Computed values

calcium chromate (I4₁/amd), (110) facet, 5.2 Å thin film by DFT (PBE) (remark: doubtful) -> surface energy 0.38 J/m2
NiFeB (Ima2), (010) facet, 5.0 Å thin film by vdW-DF-cx (remark: doubtful: it includes the strain energy of another functional's geometry) -> surface energy 3.53 J/m2
α-tungsten, (110) facet, 4.5 Å thin film by DFT-LDA (remark: doubtful: it includes the strain energy of another functional's geometry) -> surface energy 3.49 J/m2 [measured: W (Im-3m): mean surface energy 2.9 J/m² (crystal-vapor)]
rocksalt scandium mononitride (Fm-3m), (001) facet, 4.5 Å thin film by rev-vdW-DF2 (remark: doubtful: it includes the strain energy of another functional's geometry) -> surface energy 1.47 J/m2
InLiAsCl (R3m), (11-20) facet, 8.4 Å thin film by DFT (PBEsol) -> surface energy 0.42 J/m2
rock-salt ScBi (Fm-3m), (001) surface, 18.0 Å film by SevenNet-0 (machine-learned potential) -> surface energy 0.47 J/m2
delta′-NbN (P63/mmc), (10-10) surface, 5.2 Å film by PET-OMAD-S (machine-learned potential) -> surface energy 1.85 J/m2
Zn₄S₂SeTe (Cm), (010) facet, 10.1 Å thin film by DFT (PBE) -> surface energy 0.28 J/m2
GaAlAs₂ (Cm), (010) facet, 6.0 Å thin film by optB88-vdW (remark: doubtful: it includes the strain energy of another functional's geometry) -> surface energy 0.78 J/m2
PtGe2 (Pnnm), (100) surface, 5.8 Å film by PET-OMAD-S (machine-learned potential) -> surface energy 1.57 J/m2
L12 PtFe₃ (Pm-3m), (111) facet, 6.4 Å thin film by LDA (VWN) (remark: doubtful: it includes the strain energy of another functional's geometry) -> surface energy 2.53 J/m2
trirutile iron tellurate, (001) facet, 4.5 Å thin film by PBE+U (remark: not the ground state; doubtful: it includes the strain energy of another functional's geometry) -> surface energy 1.62 J/m2